DFT results

Al<sub>2</sub>GaP<sub>3</sub>Ge<sub>3</sub>S<sub>3</sub> (P31m, #157) by r2SCAN+rVV10 => energy of mixing from AlPGeS and GaPGeS in the P3m1 structure -2.916 meV/atom